* cubic cadmium sulfide (110)/orthorhombic PbBi₂S₄ (001): r2SCAN+rVV10 interface separation energy 0.554 J m-2, shortest film–substrate distance 2.52 angstrom, interface dipole potential 0.255 eV
* silver (001) on indium tantalate (010): r2SCAN+rVV10 interlayer distance at the interface 2.09 angstrom
* Im-3m Ta(110) on R-3m RbDyS2(10-14), fit 2: r2SCAN+rVV10 (remark: this method failed a lab check: work of separation) interface separation energy 1.30 J m-2
* tetragonal Zr₃GeO₈ (103)/orthorhombic RuGa₂ (111): r2SCAN+rVV10 with HSE06 band edges ΔEv (Zr₃GeO₈ relative to RuGa₂) -4.14 eV, ΔEc (Zr₃GeO₈ relative to RuGa₂) 0.982 eV